Computed values

When the Co₃FeSc₄ (100) surface in I4/mmm, No. 139 (8.7 Å thick) is calculated with DFT (PBEsol) (remark: doubtful), the spin polarisation in the vicinity of the Fermi level is -37.66 %.
We ran DFT (PBEsol) on Ti substituting for Ca (Ti(Ca)) in BaCa₂Mg₉ in R3̄m, No. 166 (dopant: Ti, 16.7%) and found that its spin polarisation in the vicinity of the Fermi level is 5.85 %.
We ran DFT (PBEsol) on CeGe₂Ir₂ in P4/nmm, No. 129 and found that its spin polarisation in the vicinity of the Fermi level is 31.37 % and its maximum atom-resolved spin moment is 0.419 μB.
We ran DFT (PBEsol) on Fe substituting for Co (Fe(Co)) (8-fold site) in Co₄Sc₃Ta in P4/mmm, No. 123 (site fraction 1/16) and found that its spin polarisation in the vicinity of the Fermi level is 9.03 %.
We ran DFT (r2SCAN) on Al substituting for In (Al(In)) in InNi₂U₂ in P4/mbm, No. 127 (site fraction 1/6) (remark: doubtful: the average over energy may be far from the value at the Fermi level itself, and can even change the other way) and found that its spin polarisation in the vicinity of the Fermi level is 46.38 %.
We ran DFT (r2SCAN) on the Fe₄MgSn₆ (100) surface in I4̄2m, No. 121 (9.8 Å thick) (remark: doubtful) and found that its spin polarisation in the vicinity of the Fermi level is -20.43 %.
When Ag substituting for Fe in FeSi in Pm-3m (12.5% Ag) is calculated with r2SCAN+rVV10, the spin polarisation in the vicinity of the Fermi level is 63.21 %, the total spin moment per cell is 3.298 μB and the maximum atom-resolved spin moment is 0.805 μB.
When Bi substituting for V (site 2 of 3) in Ba5V5O14 in P-3m1 (1 in 5) is calculated with DFT (r2SCAN) (remark: doubtful), the spin polarisation in the vicinity of the Fermi level is 87.92 % and the total spin moment per cell is 1 μB.